{"formula": "orthorhombic RuY3O7", "sg": "C2221", "case": "Ir substitutional on Ru (Ir_Ru), 1 of 4 replaced", "xc": "PBEsol+DMFT", "remark": "not the ground state", "long-time d-shell moment in the paramagnet (maximum over sites) [μB]": 2.399, "maximum equal-time d-shell moment [μB]": 2.709}
{"formula": "PdSn", "sg": "P63/mmc", "case": "(10-10) surface, 3.5 Å film", "xc": "PBEsol+DMFT", "long-time d-shell moment in the paramagnet (maximum over sites) [μB]": 0.014, "maximum equal-time d-shell moment [μB]": 0.658, "quasiparticle mass enhancement": 1.009}
{"formula": "rhombohedral Mn2K3O8", "sg": "R-3m", "case": "neutral missing Mn atom (V_Mn), cell size N_atoms = 26", "xc": "PBEsol+DMFT", "long-time d-shell moment in the paramagnet (maximum over sites) [μB]": 0.951, "maximum equal-time d-shell moment [μB]": 1.900}
{"formula": "monoclinic SnAlIr2Fe12", "sg": "P2/m", "xc": "PBEsol+DMFT", "long-time d-shell moment in the paramagnet (maximum over sites) [μB]": 2.312, "maximum equal-time d-shell moment [μB]": 2.624}
{"formula": "Pt2Ni8Ga", "sg": "C2/m", "xc": "PBEsol+DMFT", "long-time d-shell moment in the paramagnet (maximum over sites) [μB]": 0.277, "maximum equal-time d-shell moment [μB]": 1.041, "quasiparticle mass enhancement": 1.886}
{"formula": "tetragonal CoMoTa2", "sg": "P4/mmm", "xc": "PBEsol+DMFT", "long-time d-shell moment in the paramagnet (maximum over sites) [μB]": 0.458, "maximum equal-time d-shell moment [μB]": 1.682, "quasiparticle mass enhancement": 1.423}
{"formula": "L10 AlMn", "xc": "PBEsol+DMFT", "long-time d-shell moment in the paramagnet (maximum over sites) [μB]": 2.495, "maximum equal-time d-shell moment [μB]": 2.922}
{"formula": "rhombohedral VMgI4", "sg": "R-3m", "case": "Sr substitutional on Mg (Sr_Mg), 1 of 4 replaced", "xc": "PBEsol+DMFT", "long-time d-shell moment in the paramagnet (maximum over sites) [μB]": 3.026, "maximum equal-time d-shell moment [μB]": 3.112}
{"formula": "monoclinic NiPtFe", "sg": "C2", "xc": "PBEsol+DMFT", "long-time d-shell moment in the paramagnet (maximum over sites) [μB]": 2.649, "maximum equal-time d-shell moment [μB]": 2.853}
{"formula": "trigonal Al4InTi3N8", "sg": "P3m1", "xc": "PBEsol+DMFT", "long-time d-shell moment in the paramagnet (maximum over sites) [μB]": 0.293, "maximum equal-time d-shell moment [μB]": 1.406, "quasiparticle mass enhancement": 1.320}
{"formula": "Co3Si", "sg": "I4/mcm", "case": "(101) surface, 8.0 Å film", "xc": "PBEsol+DMFT", "long-time d-shell moment in the paramagnet (maximum over sites) [μB]": 1.207, "maximum equal-time d-shell moment [μB]": 1.710, "quasiparticle mass enhancement": 2.290}
{"formula": "CaNiPN", "case": "(100) film, about 7 Å thick (on the ordered crystal's own axes), with Ba for the outermost Ca", "xc": "PBEsol+DMFT", "long-time d-shell moment in the paramagnet (maximum over sites) [μB]": 0.015, "maximum equal-time d-shell moment [μB]": 0.762, "quasiparticle mass enhancement": 1.024}
{"formula": "tetragonal ZnCu5O8", "sg": "I-4m2", "case": "Li substitutional on Cu (Li_Cu) (4-fold site), 1 of 10 replaced", "xc": "PBEsol+DMFT", "long-time d-shell moment in the paramagnet (maximum over sites) [μB]": 1.257, "maximum equal-time d-shell moment [μB]": 1.535}
{"formula": "cubic InFe7N2", "sg": "Fm-3m", "case": "C substitutional on N (C_N), 1 of 8 replaced", "xc": "PBEsol+DMFT", "long-time d-shell moment in the paramagnet (maximum over sites) [μB]": 2.811, "maximum equal-time d-shell moment [μB]": 2.949}
{"formula": "orthorhombic MnTeMoO6", "sg": "P21212", "case": "atomically thin sheet, 1 layer thick", "xc": "PBEsol+DMFT", "remark": "not the ground state", "long-time d-shell moment in the paramagnet (maximum over sites) [μB]": 4.840, "maximum equal-time d-shell moment [μB]": 4.856}
{"formula": "hexagonal Cr6TiP4", "sg": "P-6m2", "case": "As substitutional on P (As_P) (6-fold site), doped with 12.5% arsenic", "xc": "PBEsol+DMFT", "long-time d-shell moment in the paramagnet (maximum over sites) [μB]": 0.659, "maximum equal-time d-shell moment [μB]": 2.059}